DFT results

We ran r2SCAN meta-GGA on the (010) surface of MoIr2 (Pnma) and found that its adsorption energy of H2O by r2SCAN is -0.91 eV, its adsorption energy of NH3 by r2SCAN is -1.31 eV and its adsorption energy of H2O less that of NH3 by r2SCAN is 0.406 eV.

When CrVO4-type TiPO4 is calculated with r2SCAN+U, the formation energy is -2.88 eV per atom.

When the (010) surface of Li2BeSiO4 (Pc) (atoms: as cut, against: water) is calculated with HSE06, as a correction to r2SCAN+rVV10, the ionisation energy by HSE06 is 7.47 eV and the electron affinity by HSE06 is -0.61 eV.

We ran r2SCAN meta-GGA on dilute-limit Zn incorporation in Co11ZnGa24 (I4/mmm, no. 139) (remark: with the Zn on Ga) and found that its heat of solution of the dopant is -0.18 eV, its heat of solution of the dopant at saturation is -0.09 eV, its change of volume by one atom of the dopant is -0.3 Å³ and its binding energy of the dopant with a vacancy is -0.09 eV.

We ran HSE06 hybrid DFT on AgZn2InS4 (I-4) and found that its theoretical least direct gap is 2.14 eV.

When NdCo2Ga3 (Cmcm) (species: N2) is calculated with r2SCAN meta-GGA, the energy given off on taking up N2 is 2.98 eV per molecule and the mass that the first step takes up as N2 is 1.5 %.

We ran r2SCAN+rVV10 on Cu2CdIn2Se5 (Cm, no. 8) and found that its shear modulus is 20 GPa and its Young's modulus is 55 GPa.

When Ta4Al2C (Fd-3m, no. 227) is calculated with r2SCAN meta-GGA, the net magnetic moment is 0.00 μB per atom.

We ran r2SCAN+rVV10 on Cs2MgTe2 (Ibam, no. 72) and found that its depth of the self-trapped hole's level is 0.31 eV and its hole self-trapping energy is 0.02 eV.

When the (221) surface plane of Cu3Au-type MgPt3 is calculated with DFT (PBEsol), the surface energy is 1.95 J/m².

When Gd2Co2In (Cmmm, no. 65) is calculated with r2SCAN meta-GGA, the net magnetic moment is 2.52 μB per atom.

We ran r2SCAN meta-GGA on Ca2H3Br (P-3m1) and found that its formation energy is -1.09 eV per atom.

When TiRhCu2 (I4/mmm) is calculated with r2SCAN meta-GGA, the formation energy is -0.42 eV per atom.

When the (001) surface plane of HfBeBi (P4/nmm, no. 129) is calculated with r2SCAN+rVV10, the surface energy is 0.21 J/m².

We ran HSE06 hybrid DFT on Mg3Se2S (P-3m1, no. 164) and found that its theoretical band gap is 2.81 eV.

We ran r2SCAN+rVV10 on Ag2SiSeS2 (Imm2, no. 44) and found that its formation energy is -0.38 eV per atom.

When the (10-14) surface of Sr2SeS (R-3m) is calculated with r2SCAN+rVV10, the surface energy is 0.54 J/m².

We ran a hydrogen-like model (on r2SCAN+rVV10's band mass) on germanium on the antimony site in Zn2Sn2Sb3As (C2, no. 5) (remark: a hydrogen-like estimate) and found that its defect's acceptor level, above the valence-band top is 0.02 eV and its defect's deepest level, from the nearer band edge is 0.02 eV.

We ran r2SCAN meta-GGA on MnFe3Al4 (I4/mmm) and found that its shear modulus is 57 GPa and its Young's modulus is 148 GPa.

When CaGeO3 wollastonite (P-1, no. 2) is calculated with r2SCAN meta-GGA, the depth of the self-trapped hole's level is 2.05 eV and the hole self-trapping energy is 0.74 eV.

We ran the study of a defect (r2SCAN, against HSE06's band edges) on copper on the aluminum site in Al2HfO5 (Cmcm, no. 63) and found that its defect's formation energy in mid-gap, under the growth that favours it is -0.32 eV.

We ran r2SCANh on ZrSi26C27 (F-43m, no. 216) and found that its theoretical band gap with spin-orbit coupling is 2.34 eV, its density is 3.36 g/cm³ and its energy above competing phases is 68 meV/atom.

When NaBaNb2O6 (P4/mmm, no. 123) is calculated with r2SCAN meta-GGA (remark: with most of the surface rearranged), the elongation of the equilibrium shape is 1, the flatness of the equilibrium shape is 1.06, the share of the equilibrium shape on its main form of face is 34 %, the mean surface energy of the equilibrium shape is 1.16 J/m², the formation energy of a 5 nm particle is -2.811 eV per atom and the sphericity of the equilibrium shape is 0.93.

We ran r2SCAN meta-GGA on Rb2LaIO6 (R-3m, no. 166) and found that its depth of the self-trapped hole's level is 2.15 eV and its hole self-trapping energy is 0.73 eV.

We ran r2SCAN meta-GGA on Ca4Zr4Ge7RuO28 (P1, no. 1) and found that its bulk modulus is 121 GPa.

We ran r2SCAN meta-GGA on Ag24Mg7InF48 (P-1) (remark: the magnetic order is undecided) and found that its net magnetic moment is 0.09 μB per atom.

When ordered Sn0.125Ge0.875 (P-43m, no. 215) is calculated with r2SCAN+rVV10, the bulk modulus is 68 GPa.

When Li2HfI6 (R-3, no. 148) is calculated with HSE06 hybrid DFT, the theoretical least direct gap is 3.16 eV.

We ran r2SCAN meta-GGA on the (130) surface plane of Mo3CoB3 (Cmcm, no. 63) (NM calculation) and found that its work function is 4.78 eV.

We ran r2SCAN meta-GGA on Ag16SnSi7S24 (P1, no. 1) and found that its electronic permittivity by r2SCAN is 5.86.

We ran HSE06 hybrid DFT on Cd2GaPN4 (I-4, no. 82) and found that its formation energy is -0.25 eV per atom.

When Ca3Al3N5 (P-1, no. 2) is calculated with a calculation of effective masses (r2SCAN on HSE06's structure, without spin-orbit coupling), the holes' distance to the next band at their edge is 0.38 eV.